{"formula": "ordered InSb0.5As0.5", "sg": "P-4m2, #115", "xc": "GGA-PBE", "bulk modulus B0 [GPa]": 42}